First-principles data

According to RPBE//r2SCAN+rVV10, a neutral Ga atom on Si's site in H-covered 4H-SiC(11-20) (1.07 nm² cell) (remark: r2SCAN+rVV10 missed its lab check) has an E(top layer) − E(layer 5), negative if segregation is favourable of 0.13 eV, a segregation energy from the fifth atomic layer to the second atomic layer (negative if favourable) of 0.06 eV, a segregation energy from the fifth atomic layer to the third atomic layer, negative if favourable of -0.01 eV, a segregation energy from the fifth atomic layer to the fourth atomic layer (negative if favourable) of 0.00 eV and a segregation energy from the fifth atomic layer to the top atomic layer, with that site's H gone to the gas as ½ H2 (negative if favourable) of -1.00 eV.
At the RPBE//r2SCAN+rVV10 level, a neutral Y atom on Ga's site in clean GaN(11-20) surface (1.14 nm² simulation cell) (remark: r2SCAN+rVV10 missed its lab check) shows a segregation energy E(top atomic layer) − E(atomic layer 5) of -1.68 eV, a segregation energy E(atomic layer 2) − E(atomic layer 5) of -0.25 eV, a segregation energy from the fifth to the third atomic layer (negative if favorable) of -0.14 eV and a segregation energy to the fourth atomic layer, referenced to the fifth layer (negative if favorable) of 0.03 eV.
At the r2SCAN+rVV10 level, a neutral P atom on C's site in 4H-SiC(11-20) with hydrogen surface termination (computational cell spanning 1.07 nm^2) (remark: this method missed its lab check) shows an E(top layer) − E(layer 5), negative if segregation is favourable of -1.09 eV, a segregation energy from the fifth atomic layer to the second atomic layer (negative if favourable) of -0.35 eV, a segregation energy from the fifth atomic layer to the third atomic layer, negative if favourable of -0.06 eV, a segregation energy from the fifth atomic layer to the fourth atomic layer (negative if favourable) of -0.03 eV and a segregation energy from the fifth atomic layer to the top atomic layer, with that site's H gone to the gas as ½ H2 (negative if favourable) of -2.62 eV.
According to r2SCAN+rVV10, a neutral Sb atom on N's site in clean AlN(11-20) (1.07 nm² cell) (remark: this method missed its lab check; includes a rearrangement of the surface) has an E(top layer) − E(layer 5), negative if segregation is favourable of -7.61 eV, a segregation energy from the fifth atomic layer to the second atomic layer (negative if favourable) of -1.72 eV, a segregation energy from the fifth atomic layer to the third atomic layer, negative if favourable of -0.68 eV and a segregation energy from the fifth atomic layer to the fourth atomic layer (negative if favourable) of -0.12 eV.
According to HSE06-D3(BJ)//r2SCAN+rVV10, a neutral Be atom on Ga's site in clean GaN(11-20) surface (1.14 nm² simulation cell) (remark: r2SCAN+rVV10 missed its lab check; its electronic state is in doubt; may include the trapping of the dopant's carrier) has a segregation energy E(top atomic layer) − E(atomic layer 5) of -1.64 eV, a segregation energy E(atomic layer 2) − E(atomic layer 5) of -0.89 eV, a segregation energy from the fifth to the third atomic layer (negative if favorable) of -0.15 eV and a segregation energy to the fourth atomic layer, referenced to the fifth layer (negative if favorable) of -0.05 eV.